Simulation summary

| compound | symmetry | functional | remark | result | experiment |
|---|---|---|---|---|---|
| P4/mbm Mo3B2 (110) deposited on F-43m CdSe (110), fit 2 | - | r²SCAN+rVV10 | this method failed a lab check: work of separation | work of separation W_sep 2.28 J m⁻² | - |
| Ibam Ba2ZnBi2(011) on Pmmm KAuO2(011) | - | r²SCAN+rVV10 with HSE06 band edges | - | VBO (Ba2ZnBi2 − KAuO2) 2.93 eV; CBO (Ba2ZnBi2 − KAuO2) 0.0585 eV | - |
| P2_12_12 As2SO6 (001) deposited on Fm-3m GeTe (100) | - | r²SCAN+rVV10 | - | work of separation W_sep 0.237 J m⁻²; shortest film–substrate distance 3.16 angstrom; interface dipole -0.137 eV | - |
| R-3m RbNdS2 (0001) deposited on P6_3/mmc MoSe2 (0001) | - | r²SCAN+rVV10 | - | work of separation W_sep 0.207 J m⁻²; shortest film–substrate distance 3.47 angstrom; interface dipole -1.80 eV | - |
| monoclinic BiScO3 | C2/c | DD-RSH-CAM with spin-orbit coupling | - | theoretical VBM–CBM gap 4.25 eV | - |
| P21/c TaON(100) on Fd-3m Ca2Ta2O7(100) | - | r²SCAN+rVV10 with HSE06 band edges | - | VBO (TaON − Ca2Ta2O7) -1.58 eV; CBO (TaON − Ca2Ta2O7) -2.22 eV | - |
| P4/mmm MnAl (101) deposited on Cmc2_1 Al4CO4 (010) | - | r²SCAN+rVV10 | - | shortest film–substrate distance 1.86 angstrom; interface dipole 0.242 eV | - |
| monolayer SnS2 on HfTe2 | - | r²SCAN+rVV10 | - | energy per unit area to separate the interface into unrelaxed slabs 0.220 J m⁻²; interlayer distance 3.54 angstrom; contact work function 4.89 eV; E_vac(with sheet) − E_vac(without sheet) 0.315 eV | - |
| P2_1/c HfO2 (10-1) deposited on P-3m1 La2O2Se (01-11) | - | r²SCAN+rVV10 | - | work of separation W_sep 1.38 J m⁻²; shortest film–substrate distance 2.08 angstrom; interface dipole 1.19 eV | - |
| Pm-3m LaB6 (111)/F-43m GaAs (110) contact | - | r²SCAN+rVV10 with HSE06 band edges | this method failed a lab check: a barrier's change between two metals on one substrate | n-SBH 0.825 eV; p-SBH 0.481 eV | LaB6 on GaAs: Schottky barrier for electrons = 0.9 eV (approximate, Au-LaB6 contact) |
| F-43m InSb (110) on an I-42d CuGaS2 (110) substrate | - | r²SCAN+rVV10 with HSE06 band edges | - | VBO (InSb − CuGaS2) 0.775 eV; CBO (InSb − CuGaS2) -1.32 eV | - |
| Im-3m Nb (110) deposited on Pnnm OsP2 (101) | - | r²SCAN+rVV10 | this method failed a lab check: work of separation | work of separation W_sep 4.68 J m⁻² | - |
| P6_3/mmc La (0001) deposited on P6_3/mcm Zr5Al3C (10-11), fit 2 | - | r²SCAN+rVV10 | - | work of separation W_sep 2.48 J m⁻²; shortest film–substrate distance 2.55 angstrom; V_CPD -0.444 eV | - |
| F-43m ZnSe(110) on Fm-3m SrTe(100) | - | r²SCAN+rVV10 | - | work of separation W_sep 0.283 J m⁻²; shortest film–substrate distance 2.75 angstrom; interface dipole 0.888 eV | - |
| R-3 In6WO12 (0001) deposited on P6_3/mmc WSe2 (0001) | - | r²SCAN+rVV10 | - | work of separation W_sep 0.390 J m⁻²; shortest film–substrate distance 3.06 angstrom; interface dipole 0.381 eV | - |
| Pm-3m RbAu(110) on I-42d CuGaSe2(110) | - | r²SCAN+rVV10 | - | work of separation W_sep 0.994 J m⁻²; shortest film–substrate distance 2.44 angstrom; interface dipole -2.34 eV | - |
| Ag (111) in contact with litharge-structured PbO (001) | - | r²SCAN+rVV10 | this method failed a lab check: a work of adhesion's change between two substrates | work of separation W_sep 0.580 J m⁻²; adhesion energy Wad (capped at twice the metal's surface energy) 0.581 J m⁻²; contact angle θ 122 degrees | - |
| Mo(110) on SrF2(110) (fluorite structure) | - | r²SCAN+rVV10 | - | interfacial distance 2.29 angstrom | - |
| P6_3/mmc WB2 (0001) deposited on I-42m Cu2CdGeTe4 (001) | - | r²SCAN+rVV10 | this method failed a lab check: work of separation | work of separation W_sep 2.53 J m⁻² | - |
| Pnma Cr3C (001) deposited on Fm-3m Cu (100), fit 4 | - | r²SCAN+rVV10 | - | work of separation W_sep 4.12 J m⁻²; shortest film–substrate distance 2.29 angstrom; V_CPD -0.0680 eV | - |
| I4/mmm Tb2O2Te(101) on Fd-3m Si(100), fit 4 | - | r²SCAN+rVV10 | - | work of separation W_sep 1.03 J m⁻²; shortest film–substrate distance 1.71 angstrom; interface dipole -2.77 eV | - |
| P63/mmc Co(0001) on Fm-3m Ag(111) | - | r²SCAN+rVV10 | - | work of separation W_sep 2.69 J m⁻²; shortest film–substrate distance 2.52 angstrom; V_CPD 0.490 eV | - |
| Fm-3m ScSb (100) deposited on P-3m1 BaMg2P2 (10-11) | - | r²SCAN+rVV10 | this method failed a lab check: work of separation | work of separation W_sep 0.803 J m⁻² | - |
| P63/mmc BN(0001) on F-43m CuCl(110) | - | r²SCAN+rVV10 with HSE06 band edges | - | VBO (BN − CuCl) -0.702 eV; CBO (BN − CuCl) 2.45 eV | - |